step CH$_{3}$CH$_{2}$I* → CH$_{2}$CH$_{2}$I* + H* on p-cymene-precovered Ru(0001) (0.6 p-cymene/nm²), 1.59 nm² cell, cymene: p-cymene / r2SCAN+rVV10//rev-vdW-DF2 (remark: the same calculation in rev-vdW-DF2 missed its lab check on clean surfaces' barriers; any barrier to entering the layer is left out; the saddle is mainly another motion than the bond's breaking; a reactant or product has no intact minimum; further bonds break past the saddle) / energy of the transition state relative to the gas-phase reactant -1.30 eV
reaction Rh(EtCp)(chd)* → Rh(chd)* + (EtCp)* on Rh(211) precovered with 7.9 O per nm², 1.78 nm² cell, chd: 1,3-cyclohexadiene / rev-vdW-DF2 (remark: this method missed its lab check on clean surfaces' barriers; a lower path may have been missed) / energy of the transition state relative to the gas-phase reactant -0.69 eV
the reaction SiH3N(CH3)2* → N(CH3)2* + SiH3* on Co/Si-terminated CoSi(100) precovered with 3.4 CO per nm², 1.17 nm² cell / optB88-vdW//rev-vdW-DF2 (remark: the same calculation in rev-vdW-DF2 missed its lab check on clean surfaces' barriers; only an estimate, as no saddle converged) / energy of the transition state relative to the gas-phase reactant -0.93 eV
reaction Ir(CH2CHCHCH2)(Cp)* → Ir(Cp)* + CH2CHCHCH2* on Ir(211) precovered with 7.7 NH per nm², supercell area of 1.82 nm² / r2SCAN+rVV10//rev-vdW-DF2 (remark: the same calculation in rev-vdW-DF2 missed its lab check on clean surfaces' barriers; the barrier may be too high, as the path starts above the reactants' lowest state; any barrier to entering the layer is left out) / energy of the transition state relative to the gas-phase reactant -2.22 eV
acac loss from adsorbed SiCl$_{3}$OC(CH$_{3}$)(CHC(CH$_{3}$)(O)), giving acac* + SiCl$_{3}$*, on Co/Si-terminated CoSi$_{2}$(110), acac: acetylacetonate / rev-vdW-DF2 (remark: this method missed its lab check; only an estimate, as no saddle converged) / energy of the transition state relative to the gas-phase reactant -1.32 eV
WF$_{6}$* dissociation into WF$_{5}$* and F* on the Si-terminated (112) surface of tetragonal WSi$_{2}$ with 7.2 preadsorbed H atoms per nm², supercell area of 1.24 nm² / RPBE//rev-vdW-DF2 (remark: the layer rearranges into a higher form than its reference, and a lower one may exist; any barrier to entering the layer is left out; only an estimate, as no saddle converged) / energy of the transition state relative to the gas-phase reactant 0.68 eV
bond-breaking step (CH3)2NNH2* → CH3N(CH2)NH2* + hydrogen adatom on molybdenum (110) with a preadsorbed PF3 density of 3.6 nm⁻², 1.12 nm² cell / RPBE//rev-vdW-DF2 (remark: any barrier to entering the layer is left out) / energy of the transition state relative to the gas-phase reactant 0.02 eV
RhCl(CO)$_{2}$* → RhCl(CO)* + CO* over RhSi(011) in the MnP structure type (b < a < c), Si-terminated, carrying 12.6 Si/nm², supercell area of 1.58 nm² / r2SCAN+rVV10//rev-vdW-DF2 (remark: the same calculation in rev-vdW-DF2 missed its lab check on clean surfaces' barriers; the search may have missed a lower arrangement of the layer; only an estimate, as no saddle converged) / energy of the transition state relative to the gas-phase reactant -2.25 eV / energy of the transition state less that on the clean surface, both relative to the gas 1.03 eV
splitting of surface-bound TaCl$_{5}$ into adsorbed TaCl$_{4}$ and one chlorine adatom on the silicon-terminated (10$\bar{1}$2) face of TaSi$_{2}$ precovered with 13.8 hydrogen atoms per square nanometer, supercell area of 1.53 nm² / rev-vdW-DF2 (remark: this method missed its lab check on clean surfaces' barriers; the surface itself rearranges; any barrier to entering the layer is left out) / energy of the transition state relative to the gas-phase reactant 0.02 eV
reaction Ti(N(CH3)2)2Cl2* → Ti(CH3NCH2)(N(CH3)2)Cl2* + H* on Al-terminated Al3Ti(110) precovered with 17.1 H per nm², supercell area of 1.4 nm² / r2SCAN+rVV10//rev-vdW-DF2 (remark: the same calculation in rev-vdW-DF2 missed its lab check on clean surfaces' barriers; the barrier may be far too high, as the path may not begin at the reactant's lowest pose; the layer rearranges into a higher form than its reference, and a lower one may exist; the search may have missed a lower arrangement of the layer; the barrier may be too low, as DFT didn't follow the whole path) / energy of the transition state relative to the gas-phase reactant -0.16 eV / energy of the transition state less that on the clean surface, both relative to the gas 0.46 eV
the reaction Al(CH3)2Cl* → Al(CH3)2* + Cl* on Al-terminated θ-CuAl2(001) precovered with 2.2 hfac per nm², 1.83 nm² cell, hfac: hexafluoroacetylacetonate / optB88-vdW//rev-vdW-DF2 (remark: the same calculation in rev-vdW-DF2 missed its lab check on clean surfaces' barriers; the layer has a lower arrangement that the search missed; the surface itself rearranges; counts from the reactant's rearranged layer; the top may be too high, as its layer is in a higher form than the reactant's; the search may have missed a lower arrangement of the layer; any barrier to entering the layer is left out) / energy of the transition state relative to the gas-phase reactant -0.57 eV
adsorbed Al(C$_{2}$H$_{5}$)$_{3}$ splitting into adsorbed Al(C$_{2}$H$_{5}$)$_{2}$ and adsorbed C$_{2}$H$_{5}$ on the Al-terminated (110) facet of Al$_{3}$Ta, precovered with 2.9 N(CH$_{3}$)$_{2}$ nm⁻², supercell area of 1.4 nm² / RPBE//rev-vdW-DF2 (remark: the layer rearranges into a higher form than its reference, and a lower one may exist; any barrier to entering the layer is left out) / energy of the transition state relative to the gas-phase reactant 1.63 eV
reaction Ni(dmap)2* → Ni(dmap)* + dmap* on Al/Ni-terminated NiAl(110) precovered with 1.8 dmap per nm², 1.64 nm² cell, dmap: 1-dimethylamino-2-propoxide / r2SCAN+rVV10//rev-vdW-DF2 (remark: the same calculation in rev-vdW-DF2 missed its lab check on clean surfaces' barriers; the layer rearranges into a higher form than its reference, and a lower one may exist; the search may have missed a lower arrangement of the layer; any barrier to entering the layer is left out; DFT didn't follow the whole path) / energy of the transition state relative to the gas-phase reactant -0.28 eV
HCl* → Cl* + H* on CoAl(110) (Al/Co-terminated) with 7.7 Cl/nm² preadsorbed, supercell area of 0.91 nm² / r2SCAN+rVV10//rev-vdW-DF2 (remark: the same calculation in rev-vdW-DF2 missed its lab check on clean surfaces' barriers; any barrier to entering the layer is left out; the saddle is mainly another motion than the bond's breaking; the slab's lower magnetic state isn't used) / energy of the transition state relative to the gas-phase reactant 0.13 eV
acac elimination, SiH$_{3}$OC(CH$_{3}$)(CHC(CH$_{3}$)(O))* → acac* + SiH$_{3}$*, on Ni/Si-terminated NiSi(010) (b < a < c axis convention), acac: acetylacetonate / r2SCAN+rVV10//rev-vdW-DF2 (remark: the same calculation in rev-vdW-DF2 missed its lab check) / energy of the transition state relative to the gas-phase reactant -2.85 eV
the reaction SiH3N(CH3)2* → N(CH3)2* + SiH3* on Si-terminated IrSi(011) (axes b < a < c) precovered with 19.1 Ir per nm², 1.57 nm² cell / RPBE//rev-vdW-DF2 (remark: only an estimate, as no saddle converged; a reactant or product has no intact minimum; further bonds break past the saddle) / energy of the transition state relative to the gas-phase reactant -0.25 eV
the reaction SiH2I2* → SiHI2* + H* on Si-terminated NbSi2(10-12) precovered with 5.2 I per nm², 1.53 nm² cell / optB88-vdW//rev-vdW-DF2 (remark: the same calculation in rev-vdW-DF2 missed its lab check on clean surfaces' barriers; the surface itself rearranges; any barrier to entering the layer is left out) / energy of the transition state relative to the gas-phase reactant -0.07 eV
elementary step SiCl$_{4}$* → SiCl$_{3}$* + Cl* on the Cl-precovered (4.4 per nm²) Si-terminated Mo$_{3}$Si(110) surface, supercell area of 1.35 nm² / rev-vdW-DF2 (remark: this method missed its lab check on clean surfaces' barriers; any barrier to entering the layer is left out; DFT didn't follow the whole path) / energy of the transition state relative to the gas-phase reactant -0.27 eV